1. WMoSe2S2 (P-6m2), 2 + 2 superlattice: PBE mean electron mass 0.63 electron masses
2. hexagonal TiSi2C3 (P63mc): PBEsol+SOC mean electron mass 0.92 electron masses
3. monoclinic Pb3CdTe2Se2 (P21/m), 2 + 2 superlattice: r2SCAN mean electron mass 0.17 electron masses
4. ZnAlPS (R3m): LDA mean electron mass 0.19 electron masses